Computed values

We ran DFT-PBEsol on a (10-10) slab of Ir1 Pd1 Rh1 (P-3m1) (film thickness 7.0 Å) and found that its WF is 5.19 eV.
When a (001) slab of As4 Fe1 (C2/m) (film thickness 18.6 Å) is calculated with DFT-PBEsol, the surface energy γ is 1.27 J/m2.
When Cs1 F1 S2 Th1 (P21/m) is calculated with SOGGA, the atomic volume is 30.5 Å³/atom.
We ran DFT-HSE06 on SrCuInSeS2 (Cmc21) and found that its calculated Eg is 1.47 eV.
We ran DFT-r2SCAN on a neutral missing rubidium atom (v_Rb) in Bi2 K1 Mg2 Rb1 (P4mm) (24 atoms/cell) and found that its average outward relaxation of the first-neighbor shell around the defect is -0.030 Å and its largest atomic shift in the host crystal is 0.143 Å.
When a (010) slab of Ge1 O2 (Pna21) (film thickness 7.2 Å) is calculated with r²SCAN+rVV10, the conduction band minimum below the vacuum level is 5.25 eV.
When a cadmium-on-aluminum substitution (Cd_Al) in Ag1 Al1 O2 (Pna21) (site fraction 1/8) is calculated with DFT-r2SCAN, the lattice parameter a is 5.501 Å, the lattice constant b is 6.982 Å, the c-axis length is 5.449 Å, the mean distance between the dopant and its 4 nearest neighbours is 2.152 Å and the change in average atomic volume is 2.680 %.
When a neutral Ru-on-Mg antisite in MgRuIrSn (F-43m) (32-atom cell, from the pure elements) is calculated with DFT-PBEsol, the defect formation enthalpy ΔHf is 1.91 eV.
When an indium-on-gallium substitution (In_Ga) in Ga1 Pd1 Rh1 Ti1 (I-4m2) (site fraction 1/8) is calculated with DFT-PBEsol, the density of states within about 0.4 eV of the Fermi energy is 0.581 states/eV per atom.
When neutral rhodium on the copper site (Rh_Cu) (4-fold site) in Cu3 Rh3 S8 (R-3m) (28 atoms/cell) is calculated with DFT-PBEsol, the density of states within about 0.4 eV of the Fermi energy is 0.577 states/eV per atom.
We ran vdW-DF2 on a neutral Se-on-S antisite (site 3 of 3) in In5GaSe3S3 (P1) (36-atom cell) and found that its calculated widest DOS gap near the Fermi level EF is 0.555 eV and its calculated occupied-unoccupied gap is 0.555 eV.
We ran DFT-HSE06 on a (010) slab of O4 Ti1 V1 (Pmc21) (film thickness 8.7 Å) and found that its magnetization M is 0.17 μB/atom.
We ran DFT-HSE06 on a neutral missing platinum atom (v_Pt) (site 1 of 3) in Ag3 Pt5 (Cm) (Pt-rich environment, 32 atoms per supercell) (remark: doubtful: it includes the strain energy of another functional's geometry) and found that its defect formation enthalpy ΔHf is 1.28 eV.
We ran DFT-r2SCAN on a (100) slab of Cd1 K2 S4 Sn1 (I-42m) (film thickness 15.4 Å) and found that its surface energy γ is 0.25 J/m2.
When a (10-10) slab of Co1 Ge2 In3 Sc3 (P-62m) (film thickness 12.1 Å) is calculated with DFT-HSE06, the density of states within about 0.2 eV of the Fermi energy is 0.369 states/eV per atom.
We ran DFT-PBEsol on a (11-20) slab of Co1 Cu1 Pt2 (R3m) (film thickness 8.0 Å) (remark: doubtful) and found that its electron spin polarization in an energy window around EF is -39.56 %.